Computed values

1. ZrSiS (space group P4/nmm), wavelength: 633, thickness: 10: r2SCAN+rVV10, for the best-conducting or the mean polarisation (remark: above a zero of ε1 at 1.09 eV that is too damped to count) lowest plasmon excitation energy (polarization-averaged or polarized along the best-conducting direction) 19.73 eV
2. tetragonal Sb2Sc3 (space group P4/nmm, #129), wavelength: 633, thickness: 10: r2SCAN+rVV10, for the best-conducting or the mean polarisation (remark: above a zero of ε1 at 0.84 eV that is too damped to count) lowest plasmon excitation energy (polarization-averaged or polarized along the best-conducting direction) 15.49 eV